Calculated properties

Within PBE, CaPbTe2 (P4/mmm) is found to have a frequency of the lowest Γ-point optical mode (negative values denote imaginary frequencies) of 30.99 1/cm. Ag6AlSb (Pmm2) was studied in PET-OMAD-S (machine-learned potential), where its frequency of the lowest Γ-point optical mode (negative values denote imaginary frequencies) equals 59.07 1/cm. AgAlTi2O6 (P4/mmm) was studied in MACE-MPA-0 (machine-learned potential), where its frequency of the lowest Γ-point optical mode (negative values denote imaginary frequencies) equals -329.9 1/cm. Within MACE-MPA-0 (machine-learned potential), GeSiO4 (P63) (same cell size and shape as SnSiO4) is found to have a frequency of the lowest Γ-point optical mode (negative values denote imaginary frequencies) of 59.59 1/cm. Ru2GeSi (P21) was studied in r2SCAN, where its frequency of the lowest Γ-point optical mode (negative values denote imaginary frequencies) equals 138.9 1/cm. Within WC, rutile titanium(IV) oxide (P42/mnm) is found to have a frequency of the lowest Γ-point optical mode (negative values denote imaginary frequencies) of 86.10 1/cm. Al2PAs (P3m1) (+3.6% shear strain between [1-100] and [0001]) was studied in PBEsol, where its frequency of the lowest Γ-point optical mode (negative values denote imaginary frequencies) equals 82.51 1/cm and its mean clamped-ion dielectric constant equals 8.985. Within PET-OMat-S (machine-learned potential), hcp gold ((11-20) in-plane biaxial strain of +1.6%, no out-of-plane cell relaxation) is found to have a frequency of the lowest Γ-point optical mode (negative values denote imaginary frequencies) of 21.45 1/cm. Within AM05, hcp cobalt metal is found to have a frequency of the lowest Γ-point optical mode (negative values denote imaginary frequencies) of 165.8 1/cm. CdZnO2 (P3m1) was studied in LDA, where its frequency of the lowest Γ-point optical mode (negative values denote imaginary frequencies) equals 61.34 1/cm. LiCa4GaAs4 (Cm) (uniaxial [001] strain of +2.4%) was studied in PET-OMat-S (machine-learned potential), where its frequency of the lowest Γ-point optical mode (negative values denote imaginary frequencies) equals 77.26 1/cm. InGaNSb (P2221) was studied in PBE, where its frequency of the lowest Γ-point optical mode (negative values denote imaginary frequencies) equals -49.09 1/cm.